r2SCAN+rVV10 with HSE06 band edges predicts that trigonal Ta2C (0001)/cubic BP (111)B, coincidence cell 2 (remark: this method failed a lab check: a barrier's change between two metals on one substrate) has a Schottky barrier Φn of 1.44 eV and a Schottky barrier Φp of 0.506 eV.
r2SCAN+rVV10 predicts that cubic SrS (100) with a L21 Co2MnSn (100) overlayer has a shortest film–substrate distance of 2.46 Å and an interface dipole potential of 1.92 eV.
r2SCAN+rVV10 with HSE06 band edges predicts that P63/mmc Na3Sb(10-10) on R-3m MgCN2(01-12) has a VBM of Na3Sb relative to MgCN2 of 2.99 eV and a CBM of Na3Sb relative to MgCN2 of -1.15 eV.
r2SCAN with HSE06 band edges gives InP (100) covered by Ti3SiC2 (remark: this method failed a lab check: a barrier's change between two contacts on one III–V crystal; this method failed a lab check: a barrier's change between two nitrides or other such compounds on Si or Ge) a Schottky barrier Φn of 0.149 eV and a Schottky barrier Φp of 1.19 eV.
r2SCAN+rVV10 with HSE06 band edges predicts that R-3m CdCl2(0001) on I41/amd TiO2(101) has a VBM of CdCl2 relative to TiO2 of -0.00771 eV and a CBM of CdCl2 relative to TiO2 of 1.26 eV.
r2SCAN with HSE06 band edges gives Si (111) covered by BaSi a Schottky barrier Φn of 0.545 eV and a Schottky barrier Φp of 0.574 eV.
r2SCAN+rVV10 with HSE06 band edges gives a film of cubic KZnF3 (110) on cubic CaF2 (110) a VBM of KZnF3 relative to CaF2 of 0.944 eV and a CBM of KZnF3 relative to CaF2 of -2.17 eV.
r²SCAN gives the (0001) surface plane of ZrTa2C2 in #166 a WF of 4.96 eV.
r2SCAN+rVV10 gives CuZr5Te4 in #187 (remark: the magnetic order is undecided) a net magnetic moment μ of 0.11 μB/atom.
r²SCAN gives Hf6BTe2 in #189 a formation energy of -0.46 eV/atom.
r²SCAN predicts that V5CuB6 in #38 has a smallest unscreened plasma frequency for any polarisation direction of 1.94 eV, a maximum plasma frequency over all directions of 4.04 eV, an unscreened plasma frequency along a of 4.04 eV, a plasma frequency along the b axis of 3.48 eV, a c-axis plasma frequency of 1.94 eV and a square root of the Fermi-surface average of v_F² of 2.75 10⁵ m/s.
r2SCAN+rVV10 predicts that hexagonal CdS (11-20) with a cubic KCl (100) overlayer has an interfacial work of separation of 0.230 J/m², a shortest film–substrate distance of 2.67 Å and an interface dipole potential of -0.877 eV.
Experimentally, TaN (phase not stated) has a formation enthalpy of -58.2 kcal/mol (298 K). r²SCAN predicts that TaN (tantalum mononitride) in #189 has a formation energy of -1.36 eV/atom.
r2SCAN+rVV10 with HSE06 band edges predicts that a film of hexagonal ZnS (10-10) [4H polytype] on orthorhombic Bi2O2S (110) has a VBM of ZnS relative to Bi2O2S of -0.399 eV and a CBM of ZnS relative to Bi2O2S of 1.71 eV.
HSE06 with spin–orbit coupling gives ZnSe/MgS on Zn0.5625Cd0.4375Se(001) a CBM of MgS relative to ZnSe of 0.734 eV, a VBM of ZnSe relative to MgS of 1.50 eV, a calculated Eg(ZnSe) of 2.07 eV and a calculated Eg(MgS) of 4.31 eV.
r2SCAN+rVV10 predicts that tetragonal GeO2 (100) with a rhombohedral Ni3C (01-12) overlayer has a shortest film–substrate distance of 1.86 Å and an interface dipole potential of -1.03 eV.